Computed values

Q: What does Boltzmann transport with scattering in proportion to the density of states (r2SCAN's bands fitted to HSE06's, with spin-orbit coupling) give for Hf2SnN4 in Fd-3m (temperature: 300, bands: hse06, doping: 19)?
A: The Seebeck coefficient with 10¹⁹ electrons per cm³ at 300 K, with scattering in proportion to the density of states is -61 μV/K and the Seebeck coefficient with 10¹⁹ holes per cm³ at 300 K, with scattering in proportion to the density of states is 269 μV/K.